1. gold(I,III) chloride (P1̄): r²SCAN+rVV10 nearest neighbours (Au–Cl) 2.30 Å
2. MgNiVO(PO₄)₂ (Pnma): r²SCAN+U nearest neighbours (P–O) 1.51 Å, nearest neighbours (V–O) 1.69 Å, nearest neighbours (Ni–O) 2.00 Å, nearest neighbours (Mg–O) 2.03 Å
3. Ca₃AgIn₃Si₂ (P6̄2m): DFT (r2SCAN) nearest neighbours (In–Si) 2.78 Å, nearest neighbours (Ag–In) 2.92 Å, nearest neighbours (Ca–Ag) 3.09 Å
4. Ba₈CuGa₂ (C2/m): DFT (r2SCAN) nearest neighbours (Ba–Ga) 3.39 Å, nearest neighbours (Ba–Cu) 3.46 Å
5. CsCuFe₂Cl₈ (C2/m): r²SCAN+U+rVV10 nearest neighbours (Fe–Cl) 2.19 Å, nearest neighbours (Cu–Cl) 2.36 Å, nearest neighbours (Cs–Cl) 3.52 Å
6. FrRb₂Au₃ (P4/mmm): DFT (r2SCAN) nearest neighbours (Rb–Au) 3.55 Å, nearest neighbours (Fr–Au) 3.74 Å
7. Ba3CaP2Cl2 (Cm): r²SCAN+rVV10 nearest neighbours (Ca–P) 2.89 Å, nearest neighbours (Ba–P) 3.10 Å, nearest neighbours (Ba–Cl) 3.26 Å, nearest neighbours (Ca–Cl) 3.26 Å
8. BaLaB₁₂ (P4/mmm): DFT (r2SCAN) nearest neighbours (B–B) 1.67 Å, nearest neighbours (La–B) 3.07 Å, nearest neighbours (Ba–B) 3.10 Å